Simulation summary

| Formula | Case | Functional | Remark | Result |
|---|---|---|---|---|
| reaction cyclo[C(CH2CH3)CH2CHCHCHCH]* → PhEt* + H* on Ru(10-11) | PhEt: ethylbenzene | optB88-vdW//rev-vdW-DF2 | not checked against measurements | surface reaction energy ΔE, each adsorbate in its own cell -0.66 eV |
| F-terminated α-cristobalite SiO2(101) (4.9 F nm⁻²) | etch step (*O)3SiF + ClF3(g) → (*O)2SiF2 + *OClF2 (ClF3 breaking the Si-O back bond), 1.63 nm² cell | HSE06-D3(BJ)//r2SCAN+rVV10 | not checked against measurements; other bonds change too | product energy minus the sum of the isolated reactant energies 0.47 eV |